| compound | space group | system | theory | remark | surface energy σ [J m-2] | experiment |
|---|---|---|---|---|---|---|
| PdSe2 | Pa-3 | (100) surface, 15.8 Å film | SevenNet-0 (machine-learned potential) | - | -0.01 | - |
| monoclinic Sc5InN6(100) surface | No. 12 | t_film = 6.8 Å | r²SCAN | - | 1.38 | - |
| orthorhombic Pb3HgSeTe3(010) surface | No. 38 | t_film = 12.1 Å | PBE | - | 0.28 | - |
| monoclinic Hg3ZnSe2Te2(010) surface | No. 8 | t_film = 10.9 Å | r2SCAN+rVV10 | doubtful: it includes the strain energy of another functional's geometry | 0.28 | - |
| tetragonal InGaAl2N4(100) surface | No. 82 | t_film = 9.2 Å | SevenNet-l3i5 (machine-learned potential) | - | 2.38 | - |
| LaSi | Cmcm | (100) surface, 6.9 Å film | r²SCAN | doubtful: it includes the strain energy of another functional's geometry | 1.32 | - |
| GaAl | Cm | (010) surface, 8.9 Å film | PBEsol | - | 0.90 | - |
| trigonal TaMoN2(10-10) surface | No. 164 | t_film = 4.9 Å | LDA | - | 2.39 | - |
| orthorhombic TiO2(001) surface | No. 62 | t_film = 13.5 Å | r²SCAN | - | 0.84 | TiO2 (rutile, P42/mnm): mean surface energy = 2.2 J/m² (surface enthalpy) |
| NaAlGe | P4/nmm | (100) surface, 8.3 Å film | PBE | doubtful: it includes the strain energy of another functional's geometry | 0.55 | - |
| In5PAs2Sb2 | R3m | (11-20) surface, 8.9 Å film | LDA | doubtful: it includes the strain energy of another functional's geometry | 0.53 | - |
| monoclinic Hg5Se2Te3(100) surface | No. 5 | t_film = 5.1 Å | PET-OMat-S+D3(BJ) (machine-learned potential) | doubtful: the cells may differ in a second way, such as a distortion that only some of them made, so their differences needn't come from the stated change | 0.35 | - |